an extra F atom in amorphous WN, mean over cells, without zero-point energy by PBEsol on rescaled r2SCAN geometries (remark: not checked against measurements; a cell of the glass isn't fully settled; the settled glass's own saddles weren't calculated, which makes the barrier unsure; for H in metallic glasses such barriers are mostly above the measured ones; a learned potential made the glass) -> activation energy of permeability (per atom, from F2 gas) 0.20 eV
additional C atom in a-Ti35Si22N43, in one cell, at the highest saddle of the easiest endless path, with nearby atoms Si 1.79, Si 1.94, Ti 1.94 Å away, without zero-point energy by r2SCAN (remark: not checked against measurements; for H in metallic glasses such barriers are mostly above the measured ones; a learned potential made the glass) -> permeation activation energy per atom relative to diamond 1.91 eV
additional C atom in a-Mo2C, in one cell, at the highest saddle of the easiest endless path, with nearby atoms C 1.41, Mo 2.05, Mo 2.07, Mo 2.08, Mo 2.60 Å away, without zero-point energy by PBEsol on rescaled r2SCAN geometries (remark: not checked against measurements; exchange with the host's own atoms wasn't searched, and may be easier; for H in metallic glasses such barriers are mostly above the measured ones; a learned potential made the glass) -> permeation activation energy per atom relative to diamond 2.22 eV, energy barrier to diffusion E_diff 2.34 eV
additional N atom in a-W2C, in one cell, at the highest saddle of the easiest endless path, with nearby atoms W 2.04, W 2.05, W 2.07, W 2.32, W 2.37, W 2.56 Å away, without zero-point energy by PBEsol on rescaled r2SCAN geometries (remark: not checked against measurements; for H in metallic glasses such barriers are mostly above the measured ones; a learned potential made the glass) -> activation energy of permeability (per atom, from N2 gas) 1.33 eV
an extra B atom in amorphous Ti35Al15N50, in one cell, at the highest saddle of the easiest endless path, with nearby atoms N 1.43, N 1.44, Ti 2.23, Ti 2.33, Ti 2.53 Å away, without zero-point energy by RPBE on rescaled r2SCAN geometries (remark: not checked against measurements; a cell of the glass isn't fully settled; the settled glass's own saddles weren't calculated, which makes the barrier unsure; for H in metallic glasses such barriers are mostly above the measured ones; a learned potential made the glass) -> permeation activation energy per atom, referred to the α-rhombohedral B reference state 2.21 eV
additional H atom in a-Ta50C25N25, in one cell, at the highest saddle of the easiest endless path, with nearby atoms Ta 1.80, Ta 1.84, C 1.85, Ta 2.19, Ta 2.25 Å away, without zero-point energy by r2SCAN (remark: not checked against measurements; a cell of the glass isn't fully settled; the settled glass's own saddles weren't calculated, which makes the barrier unsure; for H in metallic glasses such barriers are mostly above the measured ones; a learned potential made the glass) -> activation energy of permeability (per atom, from H2 gas) 0.93 eV, energy barrier to diffusion E_diff 1.51 eV
additional Cl atom in a-Ir45Ta55, mean over cells, without zero-point energy by r2SCAN (remark: not checked against measurements; an unconverged hop may be higher; for H in metallic glasses such barriers are mostly above the measured ones; a learned potential made the glass) -> activation energy of permeability (per atom, from Cl2 gas) 3.46 eV
additional B atom in a-TiN, in one cell, at the highest saddle of the easiest endless path, with nearby atoms N 1.43, Ti 2.33, Ti 2.36, Ti 2.38, Ti 2.38, Ti 2.76, Ti 2.84 Å away, without zero-point energy by PBEsol on rescaled r2SCAN geometries (remark: not checked against measurements; an unconverged hop may be higher; for H in metallic glasses such barriers are mostly above the measured ones; a learned potential made the glass) -> permeation activation energy per atom, referred to the α-rhombohedral B reference state 1.79 eV
additional O atom in a-Ru50Zr50, mean over cells, without zero-point energy by r2SCAN (remark: not checked against measurements; for H in metallic glasses such barriers are mostly above the measured ones; a learned potential made the glass) -> activation energy for permeation per atom relative to triplet O2 gas -2.92 eV
additional C atom in a-Ru72B28, in one cell, at the highest saddle of the easiest endless path, with nearby atoms Ru 1.87, Ru 1.91, Ru 1.96, Ru 2.22 Å away, without zero-point energy by RPBE on rescaled r2SCAN geometries (remark: not checked against measurements; for H in metallic glasses such barriers are mostly above the measured ones; a learned potential made the glass) -> permeation activation energy per atom relative to diamond 1.81 eV
additional C atom in a-Ru70Ta30, in one cell, at the highest saddle of the easiest endless path, with nearby atoms Ru 1.98, Ru 1.98, Ru 2.04, Ru 2.09, Ta 2.21, Ta 2.55 Å away, without zero-point energy by r2SCAN (remark: not checked against measurements; for H in metallic glasses such barriers are mostly above the measured ones; a learned potential made the glass) -> permeation activation energy per atom relative to diamond 0.97 eV, energy barrier to diffusion E_diff 1.40 eV
additional Cl atom in a-Ta50N32O18, mean over cells, without zero-point energy by PBEsol on rescaled r2SCAN geometries (remark: not checked against measurements; a cell of the glass isn't fully settled; the settled glass's own saddles weren't calculated, which makes the barrier unsure; an unconverged hop may be higher; leaves out a cell with no converged saddle; for H in metallic glasses such barriers are mostly above the measured ones; a learned potential made the glass) -> activation energy of permeability (per atom, from Cl2 gas) 2.92 eV
an extra O atom in amorphous ZrB2, in one cell, at the highest saddle of the easiest endless path, with nearby atoms B 1.49, Zr 2.08, Zr 2.11, Zr 2.15 Å away, without zero-point energy by PBEsol on rescaled r2SCAN geometries (remark: not checked against measurements; for H in metallic glasses such barriers are mostly above the measured ones; a learned potential made the glass) -> activation energy for permeation per atom relative to triplet O2 gas -1.20 eV
additional N atom in a-Ta4N, in one cell, at the highest saddle of the easiest endless path, with nearby atoms Ta 1.96, Ta 2.00, Ta 2.20, Ta 2.26, Ta 2.31 Å away, without zero-point energy by r2SCAN (remark: not checked against measurements; exchange with the host's own atoms wasn't searched, and may be easier; for H in metallic glasses such barriers are mostly above the measured ones; a learned potential made the glass) -> activation energy of permeability (per atom, from N2 gas) -0.92 eV, energy barrier to diffusion E_diff 1.89 eV
an extra F atom in amorphous W64B20N16, mean over cells, without zero-point energy by RPBE on rescaled r2SCAN geometries (remark: not checked against measurements; one hop may have a higher saddle; a cell of the glass isn't fully settled; the settled glass's own saddles weren't calculated, which makes the barrier unsure; an unconverged hop may be higher; leaves out a cell with no converged saddle; for H in metallic glasses such barriers are mostly above the measured ones; a learned potential made the glass) -> activation energy of permeability (per atom, from F2 gas) 1.01 eV
additional Cl atom in a-TaC, in one cell, at the highest saddle of the easiest endless path, with nearby atoms Ta 2.36, Ta 2.39, Ta 2.44, C 2.50, C 2.50, Ta 2.86, Ta 2.97 Å away, without zero-point energy by r2SCAN (remark: not checked against measurements; an unconverged hop may be higher; for H in metallic glasses such barriers are mostly above the measured ones; a learned potential made the glass) -> activation energy of permeability (per atom, from Cl2 gas) 4.21 eV
additional N atom in a-Ir45Ta55, mean over cells, without zero-point energy by PBEsol on rescaled r2SCAN geometries (remark: not checked against measurements; for H in metallic glasses such barriers are mostly above the measured ones; a learned potential made the glass) -> activation energy of permeability (per atom, from N2 gas) 0.10 eV, energy barrier to diffusion E_diff 2.90 eV
additional C atom in a-Ti42C17N41, mean over cells, without zero-point energy by RPBE on rescaled r2SCAN geometries (remark: not checked against measurements; an unconverged hop may be higher; the glass itself settled at a saddle, which makes this unsure; one hop may have a higher saddle; exchange with the host's own atoms wasn't searched, and may be easier; for H in metallic glasses such barriers are mostly above the measured ones; a learned potential made the glass) -> permeation activation energy per atom relative to diamond 3.12 eV
additional Cl atom in a-Ru72B28, mean over cells, without zero-point energy by PBEsol on rescaled r2SCAN geometries (remark: not checked against measurements; one hop may have a higher saddle; leaves out a cell with no converged saddle; for H in metallic glasses such barriers are mostly above the measured ones; a learned potential made the glass) -> activation energy of permeability (per atom, from Cl2 gas) 4.22 eV
an extra C atom in amorphous Ti35Al15N50, mean over cells, without zero-point energy by PBEsol on rescaled r2SCAN geometries (remark: not checked against measurements; the glass itself settled at a saddle, which makes this unsure; an unconverged hop may be higher; for H in metallic glasses such barriers are mostly above the measured ones; a learned potential made the glass) -> permeation activation energy per atom relative to diamond 2.71 eV